DFT results

the gas-phase reaction Sn(hfac)2 → Sn(hfac) + hfac, hfac: hexafluoroacetylacetonato by PBE0-D3(BJ) -> d_min(Sn-O) to the leaving ligand in the reactant 2.161 Å, longest Sn-O(leaving ligand) distance in the reactant geometry 2.300 Å, overall Wiberg-Mayer bond order between the leaving ligand and the rest of the complex 0.78, Bader charge of the leaving ligand in the reactant -0.75 e, vertical bond dissociation energy, electronic energy only 422 kJ mol⁻¹